Simulation summary

InFeTa2O8 (space group Cm) / hybrid DFT (HSE06) (remark: doubtful: it includes the strain energy of another functional's geometry) / ΔE_mix vs. C2/m InTaO4 and C2/m FeTaO4 16.73 meV atom⁻¹